{"compound": "β-Mn-type Pd3Ag2S", "system": "(110) facet, top layer Ag2S, then 2 Pd and, on the other side, top layer 2 Ag, then 2 Pd", "method": "DFT-r2SCAN", "mean surface energy γ [J/m²]": 1.02, "mean tensile surface stress averaged over in-plane directions [N/m]": 1.2}
{"compound": "monoclinic Y2B5", "space_group": "#14", "system": "(001) facet, top layer 2 Y, then B and, on the other side, top layer B, then Y", "method": "DFT-r2SCAN", "mean surface energy γ [J/m²]": 2.24, "mean tensile surface stress averaged over in-plane directions [N/m]": 1.3}
{"compound": "hexagonal La2Mn3Cu9P7", "space_group": "#174", "system": "(21-31) facet, top layer P, then Mn2CuP3 and, on the other side, top layer P, then Cu2P, P and LaMnCu3", "method": "DFT-r2SCAN", "mean surface energy γ [J/m²]": 0.97, "mean tensile surface stress averaged over in-plane directions [N/m]": 1.4}
{"compound": "hexagonal HfPdGa", "space_group": "#190", "system": "(0001) facet, top layer Hf3Pd, then Pd and, on the other side, top layer Pd, then 3 Ga", "method": "DFT-r2SCAN", "mean surface energy γ [J/m²]": 2.02, "mean tensile surface stress averaged over in-plane directions [N/m]": 1.3}
{"compound": "Cd4TeSe3", "space_group": "R3m", "system": "(10-116) surface, ending in Cd4TeSe3 over Cd4TeSe3", "method": "r²SCAN+rVV10", "mean surface energy γ [J/m²]": 0.43, "mean tensile surface stress averaged over in-plane directions [N/m]": 0.3}
{"compound": "Cd2TeSe", "space_group": "R3m", "system": "(01-18) surface, ending in Cd2TeSe over Cd2TeSe", "method": "r²SCAN+rVV10", "mean surface energy γ [J/m²]": 0.39, "mean tensile surface stress averaged over in-plane directions [N/m]": 0.3}
{"compound": "Ti4Cr3Mn5", "space_group": "Amm2", "system": "(100) surface, ending in 3 Mn over Ti and, on the other side, ending in Ti over Cr, Ti and CrMn2", "method": "DFT-r2SCAN", "mean surface energy γ [J/m²]": 2.37, "mean tensile surface stress averaged over in-plane directions [N/m]": -1.0}
{"compound": "monoclinic ScHf3Si4", "space_group": "#6", "system": "(100) facet, top layer HfSi, then Si and, on the other side, top layer ScSi, then Si", "method": "DFT-r2SCAN", "mean surface energy γ [J/m²]": 1.75, "mean tensile surface stress averaged over in-plane directions [N/m]": 0.9}
{"compound": "monoclinic BaFe2S3", "space_group": "#6", "system": "(101) facet, top layer S, then Fe", "method": "DFT-r2SCAN", "mean surface energy γ [J/m²]": 0.49, "occupied surface-state energy relative to the VBM [eV]": 0.57, "mean tensile surface stress averaged over in-plane directions [N/m]": -0.6}
{"compound": "monoclinic Cd2Sn2SbAs3", "space_group": "#5", "system": "(100) facet, top layer a half layer of SbAs, then CdSn", "method": "r²SCAN+rVV10", "mean surface energy γ [J/m²]": 0.66, "mean tensile surface stress averaged over in-plane directions [N/m]": 1.0}
{"compound": "monoclinic CdSnSbAs", "space_group": "#9", "system": "(110) facet, top layer a half layer of Sb, then Cd and, on the other side, top layer a half layer of Sb, then Cd, Sb and Sn", "method": "r²SCAN+rVV10", "mean surface energy γ [J/m²]": 0.64, "mean tensile surface stress averaged over in-plane directions [N/m]": 1.5}
{"compound": "MnCo3Ga2", "space_group": "P-3m1", "system": "(0001) surface, ending in half a plane of Co over Ga and Co and, on the other side, ending in half a plane of Co over Ga", "method": "DFT-r2SCAN", "mean surface energy γ [J/m²]": 1.81, "mean tensile surface stress averaged over in-plane directions [N/m]": 2.2}
{"compound": "trigonal BiB2O4F", "space_group": "#145", "system": "(10-10) facet, top layer O, then BiF (out of BiF2) and B and, on the other side, top layer F (out of BiF2), then O and Bi", "method": "DFT-r2SCAN", "mean surface energy γ [J/m²]": 0.80, "occupied surface-state energy relative to the VBM [eV]": 0.72, "depth of empty surface states below the conduction band minimum [eV]": 1.26, "mean tensile surface stress averaged over in-plane directions [N/m]": 1.4}
{"compound": "tetragonal Ca2MgRh4Ge3", "space_group": "#115", "system": "(001) facet, top layer Ge, then 2 Rh and, on the other side, top layer Ca, then Rh", "method": "DFT-r2SCAN", "mean surface energy γ [J/m²]": 1.31, "mean tensile surface stress averaged over in-plane directions [N/m]": 1.1}
{"compound": "rhombohedral Hf2GaN", "space_group": "#166", "system": "(10-11) facet, top layer Ga, then Hf and, on the other side, top layer Hf, then N", "method": "DFT-r2SCAN", "mean surface energy γ [J/m²]": 1.99, "mean tensile surface stress averaged over in-plane directions [N/m]": 1.6}
{"compound": "orthorhombic ordered YMg0.25Zn0.75", "space_group": "#47", "system": "(011) facet, top layer YZn, then YZn and YZn and, on the other side, top layer YMg, then YZn", "method": "DFT-r2SCAN", "mean surface energy γ [J/m²]": 1.23, "mean tensile surface stress averaged over in-plane directions [N/m]": 0.9}
{"compound": "tetragonal LaCu2Si2", "space_group": "#139", "system": "(101) facet, top layer La, then Cu and, on the other side, top layer Cu, then Si", "method": "DFT-r2SCAN", "mean surface energy γ [J/m²]": 1.57, "mean tensile surface stress averaged over in-plane directions [N/m]": 1.1}
{"compound": "C36 HfZn2", "space_group": "P63/mmc", "system": "(10-10) surface, ending in Hf4Zn2 over 2 Zn and, on the other side, ending in 2 Zn over Hf2Zn3", "method": "DFT-r2SCAN", "mean surface energy γ [J/m²]": 1.81, "mean tensile surface stress averaged over in-plane directions [N/m]": 1.5}
{"compound": "cubic Y4Si3", "space_group": "#220", "system": "(100) facet, top layer Si, then 2 Y and, on the other side, top layer 2 Y, then 2 Si", "method": "DFT-r2SCAN", "mean surface energy γ [J/m²]": 1.42, "mean tensile surface stress averaged over in-plane directions [N/m]": 0.6}
{"compound": "Ru7B3", "space_group": "P63mc", "system": "(10-11) surface, ending in 3 Ru over Ru2B2 and, on the other side, ending in B over Ru and 4 Ru", "method": "DFT-r2SCAN", "mean surface energy γ [J/m²]": 2.88, "mean tensile surface stress averaged over in-plane directions [N/m]": 2.9}
{"compound": "monoclinic Rh3IrGe4", "space_group": "#6", "system": "(011) facet, top layer 2 Ge, then 2 Rh and, on the other side, top layer 2 Ge, then RhIr", "method": "DFT-r2SCAN", "mean surface energy γ [J/m²]": 1.37, "mean tensile surface stress averaged over in-plane directions [N/m]": 0.2}
{"compound": "cubic CaPd3V4O12", "space_group": "#204", "system": "(211) facet, top layer O, then O and, on the other side, top layer O, then O and O", "method": "DFT-r2SCAN", "mean surface energy γ [J/m²]": 0.87, "mean tensile surface stress averaged over in-plane directions [N/m]": -0.6}
{"compound": "monoclinic Hg2CdTe3", "space_group": "#9", "system": "(110) facet, top layer Hg, then Te and Cd and, on the other side, top layer Te, then Hg, Te, Hg, Te, Hg, Te and Cd", "method": "r²SCAN+rVV10", "mean surface energy γ [J/m²]": 0.38, "mean tensile surface stress averaged over in-plane directions [N/m]": 0.1}
{"compound": "rhombohedral Cs2Cu3SnF12", "space_group": "#166", "system": "(0001) facet, top layer Cs, then 3 F and, on the other side, top layer 3 F, then 3 Cu", "method": "DFT-r2SCAN", "mean surface energy γ [J/m²]": 0.20, "depth of empty surface states below the conduction band minimum [eV]": 0.28, "mean tensile surface stress averaged over in-plane directions [N/m]": 0.1}
{"compound": "triclinic CuV6O15", "space_group": "#2", "system": "(010) facet, top layer a half layer of O, then Cu", "method": "DFT-r2SCAN", "mean surface energy γ [J/m²]": 0.45, "mean tensile surface stress averaged over in-plane directions [N/m]": -0.1}
{"compound": "CuAu-ordered Ga2SbAs", "space_group": "P-4m2", "system": "(100) surface, ending in GaSb over GaAs and, on the other side, ending in GaAs over GaSb", "method": "r²SCAN+rVV10", "mean surface energy γ [J/m²]": 0.72, "mean tensile surface stress averaged over in-plane directions [N/m]": 0.5}
{"compound": "tetragonal LiSi2B", "space_group": "#137", "system": "(100) facet, top layer Si, then LiB2 and, on the other side, top layer LiSi2, then Si", "method": "DFT-r2SCAN", "mean surface energy γ [J/m²]": 1.63, "mean tensile surface stress averaged over in-plane directions [N/m]": -0.1}
{"compound": "CaCo2As2", "space_group": "I4/mmm", "system": "(001) surface, ending in As over 2 Co and, on the other side, ending in Ca over As", "method": "DFT-r2SCAN", "mean surface energy γ [J/m²]": 0.89, "mean tensile surface stress averaged over in-plane directions [N/m]": 1.0}
{"compound": "tetragonal SrMnCuGe2", "space_group": "#119", "system": "(101) facet, top layer a half layer of Sr, then Mn and, on the other side, top layer a half layer of Sr, then Cu", "method": "DFT-r2SCAN", "mean surface energy γ [J/m²]": 1.13, "mean tensile surface stress averaged over in-plane directions [N/m]": 0.5}
{"compound": "tetragonal ErMn2Si2", "space_group": "#139", "system": "(101) facet, top layer Mn, then Si and, on the other side, top layer Er, then Mn", "method": "DFT-r2SCAN", "mean surface energy γ [J/m²]": 2.00, "mean tensile surface stress averaged over in-plane directions [N/m]": -0.6}
{"compound": "tetragonal W3Si4", "space_group": "#139", "system": "(001) facet, top layer Si, then W", "method": "DFT-r2SCAN", "mean surface energy γ [J/m²]": 2.61, "mean tensile surface stress averaged over in-plane directions [N/m]": -0.1}
{"compound": "orthorhombic ordered Hf1.5Zr0.5Ga", "space_group": "#42", "system": "(001) facet, top layer 2 Hf, then Hf and, on the other side, top layer Zr, then 2 Ga", "method": "DFT-r2SCAN", "mean surface energy γ [J/m²]": 2.16, "mean tensile surface stress averaged over in-plane directions [N/m]": 1.5}